DFT results

According to r2SCAN, Ti4NbC4 [#87] has a plasma energy of 3.7 eV, a root mean square Fermi speed of 0.37 ×10⁶ m/s, a states of both spins at Fermi level of 0.43 per eV per atom, an electron phonon coupling lambda of 0.47, a transport electron phonon coupling of 0.52 and a phonon energy below which half of the transport coupling lies of 36 meV. At the PBEsol level, HfMn2Si2 [#139] shows a plasma energy (carriers by spin, majority) of 3.4 eV, a states at Fermi level (carriers by spin, majority) of 0.22 per eV per atom, an electron phonon coupling lambda (carriers by spin, majority) of 0.22, a transport electron phonon coupling (carriers by spin, majority) of 0.24, a plasma energy (carriers by spin, minority) of 2.2 eV and a states at Fermi level (carriers by spin, minority) of 0.16 per eV per atom. According to r2SCAN, Zr2NiAsP [#194] has a plasma energy (a) of 2.2 eV and a plasma energy (c) of 2.5 eV. At the PBEsol with spin–orbit coupling level, B20 PtAl [P213] shows a plasma energy of 2.5 eV, a root mean square Fermi speed of 0.45 ×10⁶ m/s, a states of both spins at Fermi level of 0.17 per eV per atom, an electron phonon coupling lambda of 0.17, a transport electron phonon coupling of 0.18 and a phonon energy below which half of the transport coupling lies of 12 meV. At the r2SCAN level, MgAgAu2 [#139] shows a plasma energy of 8.6 eV, a root mean square Fermi speed of 1.36 ×10⁶ m/s, a states of both spins at Fermi level of 0.27 per eV per atom, an electron phonon coupling lambda of 0.27, a transport electron phonon coupling of 0.28 and a phonon energy below which half of the transport coupling lies of 8.4 meV. According to r2SCAN, CsCl-type ZrRu has a plasma energy of 4.8 eV, a root mean square Fermi speed of 0.80 ×10⁶ m/s, a states of both spins at Fermi level of 0.24 per eV per atom, an electron phonon coupling lambda of 0.16, a transport electron phonon coupling of 0.15 and a phonon energy below which half of the transport coupling lies of 22 meV. According to r2SCAN, InSb2Te4 [#166] has a plasma energy (a) of 2.8 eV and a plasma energy (c) of 2.0 eV. According to r2SCAN, Ca2Ni6P5 [I4/mmm] has a plasma energy of 4.1 eV, a root mean square Fermi speed of 0.40 ×10⁶ m/s, a states of both spins at Fermi level of 0.54 per eV per atom, an electron phonon coupling lambda of 0.35, a transport electron phonon coupling of 0.40 and a phonon energy below which half of the transport coupling lies of 18 meV. According to r2SCAN, Zr2CSb [#194] has a plasma energy (a) of 5.1 eV and a plasma energy (c) of 4.2 eV. According to r2SCAN, V2H [#141] has a plasma energy (a) of 5.5 eV and a plasma energy (c) of 4.5 eV. At the r2SCAN level, NdCuAl3 [I4mm] shows a plasma energy of 4.6 eV, a root mean square Fermi speed of 0.80 ×10⁶ m/s, a coupling weighted logarithmic mean phonon energy of 19 meV, a coupling weighted root mean square phonon energy of 24 meV, a lambda times mean square phonon energy of 120 meV² and a phonon energy below which half of lambda lies of 16 meV. At the r2SCAN level, CaRu2Ge2 [#139] shows a plasma energy of 3.0 eV, a root mean square Fermi speed of 0.43 ×10⁶ m/s, a coupling weighted logarithmic mean phonon energy of 16 meV, a coupling weighted root mean square phonon energy of 20 meV, a lambda times mean square phonon energy of 78 meV² and a phonon energy below which half of lambda lies of 16 meV. According to r2SCAN, La2RhN3 [#71] has a plasma energy of 3.8 eV, a root mean square Fermi speed of 0.46 ×10⁶ m/s, a states of both spins at Fermi level of 0.39 per eV per atom, an electron phonon coupling lambda of 0.25, a transport electron phonon coupling of 0.30 and a phonon energy below which half of the transport coupling lies of 30 meV. At the r2SCAN level, BaSrCuGeSi2 [#69] shows a plasma energy (a) of 1.8 eV, a plasma energy (b) of 1.2 eV and a plasma energy (c) of 1.8 eV. According to r2SCAN, Pd5HgAs [#123] has a plasma energy of 5.1 eV, a root mean square Fermi speed of 0.67 ×10⁶ m/s, a states of both spins at Fermi level of 0.36 per eV per atom, an electron phonon coupling lambda of 0.20, a transport electron phonon coupling of 0.21 and a phonon energy below which half of the transport coupling lies of 12 meV. At the PBEsol with spin–orbit coupling level, YPt2In [#194] shows a plasma energy of 4.4 eV, a root mean square Fermi speed of 0.47 ×10⁶ m/s, a states of both spins at Fermi level of 0.64 per eV per atom, an electron phonon coupling lambda of 0.43, a transport electron phonon coupling of 0.45 and a phonon energy below which half of the transport coupling lies of 11 meV.